Computed values

## amorphous indium gallium zinc oxide with an atomic ratio of In:Ga:Zn = 4:2:3, O atom (bonded to 2 In, 1 Ga and 1 Zn; 3.68 Å from the defect) at interstitial H (charge -1; as H on metal; nearest metals Zn at 1.6 Å, In at 1.9 Å, In at 2.4 Å, In at 3.1 Å and In at 3.2 Å)
r²SCAN results
remark: not checked against measurements; a learned potential made the glass; usually not the lowest form at this charge; includes a lasting rearrangement of the glass; without the cell's charged background, about 0.2 eV higher per unit of positive charge; with the core hole its sign may differ
ΔEB(O 1s, initial state) with respect to the pristine-film O average: -0.23 eV
initial-state contribution to the O 1s binding energy shift, referenced to the same atom with no defect present: -0.05 eV

## amorphous indium gallium zinc oxide with an atomic ratio of In:Ga:Zn = 5:1:6, O atom (bonded to 2 In, 1 Ga and 1 Zn; 2.86 Å from the defect) at an O vacancy holding two H (charge 0; as two H on metals; the missing O was bonded to 1 In, 1 Ga and 1 Zn; nearest metals Zn at 1.9 Å, Ga at 1.9 Å, In at 2.3 Å, Zn at 3.4 Å and Zn at 3.5 Å)
r²SCAN results
remark: not checked against measurements; a learned potential made the glass; with the core hole its sign may differ
ΔEB(O 1s, initial state) with respect to the pristine-film O average: 0.16 eV
initial-state contribution to the O 1s binding energy shift, referenced to the same atom with no defect present: 0.04 eV

## amorphous InGaZnO4 with a low mass density of 4.75 g cm⁻³, O atom (bonded to 1 In and 2 Ga; 3.41 Å from the defect) at an O vacancy (charge +2; the missing O was bonded to 1 In, 1 Ga and 2 Zn; nearest metals Zn at 2.0 Å, Ga at 2.1 Å, Zn at 2.1 Å, In at 2.9 Å and Zn at 3.1 Å)
r²SCAN results
remark: not checked against measurements; a learned potential made the glass; without the cell's charged background, about 0.2 eV higher per unit of positive charge; with the core hole its sign may differ
ΔEB(O 1s, initial state) with respect to the pristine-film O average: 0.24 eV
initial-state contribution to the O 1s binding energy shift, referenced to the same atom with no defect present: -0.14 eV

## amorphous Ga-Zn oxide (Ga:Zn = 1:1), O atom (bonded to 3 Ga; 3.57 Å from the defect) at interstitial H (charge +1; as a hydroxyl; nearest metals Ga at 2.3 Å, Zn at 2.3 Å, Ga at 2.4 Å, Ga at 2.6 Å and Zn at 2.8 Å)
r²SCAN results
remark: not checked against measurements; a learned potential made the glass; without the cell's charged background, about 0.2 eV higher per unit of positive charge; with the core hole its sign may differ
ΔEB(O 1s, initial state) with respect to the pristine-film O average: 0.05 eV
initial-state contribution to the O 1s binding energy shift, referenced to the same atom with no defect present: 0.11 eV

## amorphous indium gallium zinc oxide with an atomic ratio of In:Ga:Zn = 10:1:1, O atom (bonded to 3 In; 3.07 Å from the defect) at an O vacancy holding one H (charge -1; as H on metal; the missing O was bonded to 4 In; nearest metals In at 2.2 Å, In at 2.4 Å, In at 2.5 Å, In at 2.6 Å and In at 2.6 Å)
r²SCAN results
remark: not checked against measurements; a learned potential made the glass; it may ionize in a larger cell; metals trap two of the electrons, and in HSE06 such forms are almost never as stable as charge +1; without the cell's charged background, about 0.2 eV higher per unit of positive charge; with the core hole its sign may differ
ΔEB(O 1s, initial state) with respect to the pristine-film O average: -0.27 eV
initial-state contribution to the O 1s binding energy shift, referenced to the same atom with no defect present: 0.07 eV

## amorphous indium gallium zinc oxide with an atomic ratio of In:Ga:Zn = 2:1:2, O atom (bonded to 2 In and 1 Ga; 2.06 Å from the defect) at an O vacancy (charge +2; the missing O was bonded to 1 Ga and 3 Zn; nearest metals Ga at 1.8 Å, Zn at 2.0 Å, Zn at 2.2 Å, Zn at 2.7 Å and In at 3.6 Å)
r²SCAN results
remark: not checked against measurements; a learned potential made the glass; without the cell's charged background, about 0.2 eV higher per unit of positive charge; with the core hole its sign may differ
ΔEB(O 1s, initial state) with respect to the pristine-film O average: 0.63 eV
initial-state contribution to the O 1s binding energy shift, referenced to the same atom with no defect present: 0.69 eV

## Ga2O3 in the amorphous phase, O atom (bonded to 3 Ga; 3.99 Å from the defect) at an O vacancy holding one H (charge +1; as H on metal; the missing O was bonded to 3 Ga; nearest metals Ga at 1.8 Å, Ga at 1.8 Å, Ga at 2.6 Å, Ga at 3.1 Å and Ga at 3.4 Å)
r²SCAN results
remark: not checked against measurements; a learned potential made the glass; without the cell's charged background, about 0.2 eV higher per unit of positive charge; with the core hole its sign may differ
ΔEB(O 1s, initial state) with respect to the pristine-film O average: 0.27 eV
initial-state contribution to the O 1s binding energy shift, referenced to the same atom with no defect present: 0.01 eV

## amorphous In-Zn oxide (In:Zn = 1:3), O atom (bonded to 3 In and 1 Zn; 1.59 Å from the defect) at interstitial H (charge -1; as a hydroxyl; nearest metals In at 2.3 Å, Zn at 2.4 Å, Zn at 2.6 Å, In at 2.7 Å and Zn at 2.7 Å)
r²SCAN results
remark: not checked against measurements; a learned potential made the glass; it may ionize in a larger cell; metals trap two of the electrons, and in HSE06 such forms are almost never as stable as charge +1; without the cell's charged background, about 0.2 eV higher per unit of positive charge; with the core hole its sign may differ
ΔEB(O 1s, initial state) with respect to the pristine-film O average: -0.12 eV
initial-state contribution to the O 1s binding energy shift, referenced to the same atom with no defect present: 0.24 eV

## amorphous In-Ga-Zn oxide (In:Ga:Zn = 1:2:1), O atom (bonded to 2 Ga and 1 Zn; 3.83 Å from the defect) at interstitial H (charge +1; as a hydroxyl; nearest metals Ga at 2.3 Å, Zn at 2.4 Å, Ga at 2.5 Å, Zn at 2.7 Å and Ga at 2.9 Å)
r²SCAN results
remark: not checked against measurements; a learned potential made the glass; without the cell's charged background, about 0.2 eV higher per unit of positive charge; with the core hole its sign may differ
ΔEB(O 1s, initial state) with respect to the pristine-film O average: -0.61 eV
initial-state contribution to the O 1s binding energy shift, referenced to the same atom with no defect present: -0.06 eV

## amorphous indium gallium zinc oxide with an atomic ratio of In:Ga:Zn = 2:1:1, O atom (bonded to 2 In and 1 Ga; 2.68 Å from the defect) at interstitial H (charge -1; as a hydroxyl; nearest metals In at 2.5 Å, Zn at 2.5 Å, In at 2.6 Å, In at 2.6 Å and Zn at 2.7 Å)
r²SCAN results
remark: not checked against measurements; a learned potential made the glass; metals trap two of the electrons, and in HSE06 such forms are almost never as stable as charge +1; without the cell's charged background, about 0.2 eV higher per unit of positive charge; with the core hole its sign may differ
ΔEB(O 1s, initial state) with respect to the pristine-film O average: -0.12 eV
initial-state contribution to the O 1s binding energy shift, referenced to the same atom with no defect present: -0.11 eV

## amorphous indium gallium zinc oxide with an atomic ratio of In:Ga:Zn = 4:1:1, O atom (bonded to 2 In and 1 Ga; 3.86 Å from the defect) at interstitial H (charge +1; as a hydroxyl; nearest metals In at 2.4 Å, In at 2.8 Å, In at 2.8 Å, In at 2.9 Å and Ga at 3.0 Å)
r²SCAN results
remark: not checked against measurements; a learned potential made the glass; without the cell's charged background, about 0.2 eV higher per unit of positive charge; with the core hole its sign may differ
ΔEB(O 1s, initial state) with respect to the pristine-film O average: -0.09 eV
initial-state contribution to the O 1s binding energy shift, referenced to the same atom with no defect present: -0.05 eV

## amorphous indium gallium zinc oxide with an atomic ratio of In:Ga:Zn = 3:1:1, O atom (bonded to 2 In and 2 Ga; 2.57 Å from the defect) at an O vacancy (charge +2; the missing O was bonded to 4 In; nearest metals In at 2.4 Å, Ga at 2.4 Å, In at 2.6 Å, In at 2.7 Å and In at 2.7 Å)
r²SCAN results
remark: not checked against measurements; a learned potential made the glass; the structure isn't a minimum in HSE06; without the cell's charged background, about 0.2 eV higher per unit of positive charge; with the core hole its sign may differ
ΔEB(O 1s, initial state) with respect to the pristine-film O average: 0.46 eV
initial-state contribution to the O 1s binding energy shift, referenced to the same atom with no defect present: 0.35 eV

## amorphous oxide of In and Ga in the atomic ratio 3:1, O atom (neighbours Ga at 1.83 Å (which has 4 O), In at 2.11 Å (5 O), In at 2.19 Å (6 O)), defect-free, quenched sample 1
r²SCAN results
remark: not checked against measurements; a learned potential made the glass
ΔEB(O 1s, initial state) with respect to the pristine-film O average: 0.50 eV

## amorphous indium gallium zinc oxide with an atomic ratio of In:Ga:Zn = 1:4:1, O atom (bonded to 2 Ga and 2 Zn; 2.87 Å from the defect) at interstitial H (charge -1; as H on metal; nearest metals Ga at 1.6 Å, Ga at 2.9 Å, Ga at 3.1 Å, In at 3.2 Å and In at 3.2 Å)
r²SCAN results
remark: not checked against measurements; a learned potential made the glass; usually not the lowest form at this charge; includes a lasting rearrangement of the glass; without the cell's charged background, about 0.2 eV higher per unit of positive charge; with the core hole its sign may differ
ΔEB(O 1s, initial state) with respect to the pristine-film O average: 0.38 eV
initial-state contribution to the O 1s binding energy shift, referenced to the same atom with no defect present: 0.08 eV

## amorphous indium gallium zinc oxide with an atomic ratio of In:Ga:Zn = 1:3:2, O atom (bonded to 1 In, 1 Ga and 1 Zn; 2.87 Å from the defect) at an O vacancy holding one H (charge +1; as H on metal; the missing O was bonded to 2 In, 1 Ga and 1 Zn; nearest metals In at 2.1 Å, In at 2.2 Å, Ga at 2.2 Å, Zn at 2.6 Å and Zn at 3.6 Å)
r²SCAN results
remark: not checked against measurements; a learned potential made the glass; without the cell's charged background, about 0.2 eV higher per unit of positive charge; with the core hole its sign may differ
ΔEB(O 1s, initial state) with respect to the pristine-film O average: 0.02 eV
initial-state contribution to the O 1s binding energy shift, referenced to the same atom with no defect present: 0.23 eV

## In2O3 in the amorphous phase, O atom (bonded to 3 In; 1.71 Å from the defect) at interstitial H (charge +1; as a hydroxyl; nearest metals In at 2.6 Å, In at 2.7 Å, In at 2.8 Å, In at 2.9 Å and In at 3.1 Å)
r²SCAN results
remark: not checked against measurements; a learned potential made the glass; without the cell's charged background, about 0.2 eV higher per unit of positive charge; with the core hole its sign may differ
ΔEB(O 1s, initial state) with respect to the pristine-film O average: 0.27 eV
initial-state contribution to the O 1s binding energy shift, referenced to the same atom with no defect present: 0.46 eV